Computed values

formula  space group  theory  ΔEf [eV/atom]  measured
cubic yttrium dialuminide  Fd-3m  r²SCAN  -0.59  formation enthalpy = -151 kJ/mol, or -0.523 eV/atom (298 K)
PbAlO(BO3)  Pnma  LDA  -2.63  -